Simulation summary

At the DFT (PBEsol) level, a two-dimensional crystal of Bi3SbSe6 (-1% uniaxial strain in its plane, at right angles to a shortest lattice vector) shows an in-plane strain perpendicular to the loading direction of 0.269 %.
At the DFT (PBE) level, WTa2 (P-3m1) (on the lattice of WMo2) shows a N(E) within ~0.2 eV of EF of 0.867 states/eV per atom.
According to DFT (PBE), Pt3Zn3Sn2 (Pm) (+0.8% uniaxial strain along [010]) has a mean atomic volume of 19.0 A^3/atom.
According to DFT (PBE), Cu3Co2Ni (P4/mmm) has an E_f of 0.13 eV atom⁻¹.
According to PBE+D3(BJ), Mo4SSe7 (Cm) (+1.6% biaxial strain in the (100) plane) has a calculated band gap of 0.66 eV.
At the DFT (PBEsol) level, a two-dimensional crystal of GeBi2S2Te2 (+0.8% uniaxial strain in its plane, at right angles to a shortest lattice vector) shows an average nearest-neighbor distance of 2.825 Å, a vertical height h between the lowest and highest atoms of 10.66 Å, a minimum distance from S to its nearest neighbors of 2.538 Å, a maximum first-shell S–neighbour separation r_max of 2.737 Å and an in-plane strain perpendicular to the loading direction of -0.283 %.
According to DFT (PBE), CdMg (P-6m2) (remark: doubtful) has a mean magnitude of the group velocity on the Fermi surface of 10.76 10⁵ m/s.
According to DFT (PBE), PtPdSi2 (P2_1/m) has a calculated band gap of 0.00 eV.
At the HSEsol level, zincblende indium phosphide shows a calculated direct band gap of 1.288 eV. When it is measured, the band gap is 1.35 eV (300 K).
At the r2SCAN meta-GGA level, famatinite Ga3AlAs4 (+1.5% biaxial strain in the (100) plane, other dimensions held) shows an average nearest-neighbor distance of 2.478 Å, a minimum distance from As to its nearest neighbors of 2.477 Å and a maximum first-shell As–neighbour separation r_max of 2.481 Å.
At the DFT-LDA level, PbSnO3 (P4mm) (on the lattice of PbTiO3) shows an average nearest-neighbor distance of 2.062 Å and a mean Sn-site bond distance (CN = 5) of 1.952 Å.
According to EAM (force field), CoAgCu (Imm2) has a mean atomic volume of 13.7 A^3/atom.
At the PET-OMat-S (machine-learned potential) level, AsSb (P4/mmm) (remark: without LO-TO splitting) shows a maximum zone-center phonon frequency (no LO-TO splitting) of 75 cm⁻¹.
According to PET-OMat-S (machine-learned potential), Ni2Zn2SbAs (P4mm) (-0.5% uniaxial strain along [001]) has a mean atomic volume of 15.2 A^3/atom.
According to PET-OMat-S (machine-learned potential), Ti4Pt3RuSi8 (Pm) has a K0 of 134 GPa.
At the PBE+D3(BJ) level, MoWS4 (P-6m2) (+2% biaxial strain in the (0001) plane, other dimensions held) shows a lowest zone-centre optic mode frequency (negative when imaginary) of 30.61 cm⁻¹.